Computed values

According to DFT-PBEsol, PbBr2 in P42/mnm (-0.5% biaxial strain in the (001) plane) has a hole mass (harmonic mean over directions) of 1.062 m_e, an energy relative to the unstrained cell of 0.243 meV/atom and a mean in-plane stress, positive in tension of -0.152 GPa.